{"formula": "Mo(C₂H₅)Cl₃* + H* → MoCl₃* + C₂H₆* step on the (110) surface of Mo", "xc": "harmonic transition-state theory on optB88-vdW//rev-vdW-DF2", "remark": "the same calculation in rev-vdW-DF2 missed its lab check on barriers; further bonds break past the saddle", "log10 of the backward rate constant in s⁻¹ (300 °C, per site at unit coverages)": 11.1}
{"formula": "bare Cu(111)", "case": "Cl atom (bonded to P; one of 3 alike) of intact adsorbed PCl3, coverage 1.14 per nm²", "xc": "r²SCAN on r²SCAN+rVV10 geometries", "remark": "at best metastable, as a reacted form is lower", "Bader charge of Cl (ground state) [e]": -0.52, "Bader charge of Cl (with the core hole, counting its charge) [e]": 0.02, "adsorbate's gain of Bader electrons with the core hole (which overstates the charge transfer)": 0.74}
{"formula": "InGaZnO₄ in a low-density amorphous state at 5.24 g/cm³", "case": "Zn atom (neighbours O at 1.91, 1.98, 2.01 and 2.09 Å; nearest metal Zn at 3.11 Å; 2.3 Å from the defect) at an O vacancy (charge +2; the missing O was bonded to 2 In and 1 Zn; nearest metals In at 2.0 Å, In at 2.1 Å, Zn at 2.3 Å, Ga at 3.1 Å and Zn at 3.2 Å)", "xc": "r2SCAN", "remark": "not checked against measurements; a learned potential made the glass; includes a lasting rearrangement of the glass; without the cell's charged background, about 0.2 eV higher per unit of positive charge; with the core hole its sign may differ", "initial-state Zn 1s binding-energy shift (relative to its element's mean in the defect-free film) [eV]": 0.07, "initial-state Zn 1s binding-energy shift (relative to the same atom without the defect) [eV]": 0.52}
{"formula": "amorphous In-Ga-Zn oxide (In:Ga:Zn = 2:3:1)", "case": "O vacancy holding one H (charge 0; with one electron trapped on metals)", "xc": "r2SCAN", "remark": "not checked against measurements; a learned potential made the glass; such forms are almost never the stable ones; some sites may ionize in a larger cell", "standard deviation of the whole ESR pattern from In, Ga and H hyperfine splittings (mean over 8 sites) [mT]": 239.6, "standard deviation of the whole ESR pattern from In, Ga and H hyperfine splittings (lowest of 8 sites) [mT]": 66.3, "standard deviation of the whole ESR pattern from In, Ga and H hyperfine splittings (highest of 8 sites) [mT]": 589.2, "scatter (1σ) of the standard deviation of the whole ESR pattern from In, Ga and H hyperfine splittings (over 8 sites) [mT]": 180.7}
{"formula": "4H-SiC", "sg": "P6₃mc", "case": "Sn in an interstitial position, in the lowest form on its migration path", "xc": "r2SCAN", "remark": "depends on the cell's size; not checked against measurements", "lowest principal value of the elastic dipole (positive if it expands the crystal) (charge 0) [eV]": 21.0, "middle principal value of the elastic dipole (positive if it expands the crystal) (charge 0) [eV]": 31.1, "highest principal value of the elastic dipole (positive if it expands the crystal) (charge 0) [eV]": 55.2}
{"formula": "pyridine on clean W(110)", "case": "coverage 0.88 per nm², intact", "xc": "vdW-DF2", "shortest bond from adsorbate N to surface W [Å]": 2.17}
{"formula": "Y-doped wurtzite Al₀.₇₅Sc₀.₂₅N with Y on 12.5% of cation sites", "case": "stress-free, one quasi-random Al30Sc12Y6N48 cell, single domain", "xc": "HSE06", "remark": "not checked against measurements", "elastic constant C11 [GPa]": 280, "elastic constant C12 [GPa]": 146, "elastic constant C13 [GPa]": 128, "elastic constant C33 [GPa]": 202, "elastic constant C44 [GPa]": 98}
{"formula": "LuRu", "sg": "Pm3̄m", "case": "r2SCAN structure", "xc": "r²SCAN + Boltzmann transport with a constant mean free path", "remark": "this method missed its lab check", "apparent carrier density from the size of the mean Hall coefficient at 295 K [×10²² cm⁻³]": 5.78, "Hall mobility at 295 K per nm of mean free path [cm²/(V s)]": 1.54}